Simulation summary

Task: estimate the HSE12 result for RbCrTeS (Cm).
Answer: magnetic moment 0.75 μB/atom